DFT results

Ta<sub>4</sub>SnC<sub>2</sub>S (P-6m2) / mBEEF / calculated band gap 0.00 eV